Calculated properties

ordered Hg0.75Zn0.25Se0.5Te0.5 [R3m, No. 160] by MACE-MPA-0 (machine-learned potential) => elastic stiffness c44 12.92 GPa, ν_VRH 0.335, longitudinal sound speed in the polycrystalline material 2.890 km/s, transverse sound velocity vt of the polycrystalline aggregate 1.438 km/s, Debye characteristic temperature from elastic data 151.0 K